{"compound": "VCs2F4", "space_group": "I4/mmm", "method": "r²SCAN+U", "square root of the per-axis mean-square displacement (MSD) of Cs at 298 K [angstrom]": 0.120, "square root of the per-axis mean-square displacement (MSD) of V at 298 K [angstrom]": 0.089, "square root of the per-axis mean-square displacement (MSD) of F at 298 K [angstrom]": 0.122}
{"compound": "AgLaBaTe2Se", "space_group": "Cmcm", "method": "r²SCAN+rVV10 and r²SCAN", "mean longitudinal optical phonon energy [meV]": 19}